DFT results

Bi1 Mg1 Se2 (space group R-3m, No. 166) by r2SCAN+rVV10 -> formation energy per atom -0.57 eV/atom